Computed values

| Compound | Functional | Correction by the RPA to the energy above the start [meV per atom] | Energy above the start by the RPA [meV per atom] | Lowering by the RPA of the energy above the start [meV per atom] |
|---|---|---|---|---|
| zinc blende MgTe | the RPA on two polymorphs | 0.0 | 0.0 | 0.0 |